Simulation summary

Calculations on a neutral Al vacancy (V_Al) (site 2 of 2) in InGa3Al2P6 (P1) (vs. pure elements, 24 atoms/cell) with PBEsol+D3 (remark: doubtful: it includes the strain energy of another functional's geometry) yield a formation energy E_f of 4.72 eV.
Calculations on MgZn2Si3N6 (Cm) with PBE+D3(BJ) yield a mean atomic volume of 10.6 Å3/atom.